At the HSE06 hybrid DFT level, F_O in a-InGaZnO4 (cooling rate 270 K/ps) (O site originally coordinated by three Zn at 1.89, 1.95 and 2.10 Å and one In at 2.17 Å) (remark: a learned potential made the glass; not checked against measurements; one site in one model) shows a Fermi level, counted upwards from the conduction band minimum, at which the ion takes two electrons and parts into a neutral O vacancy and a distant ion (charge +1) of 0.41 eV.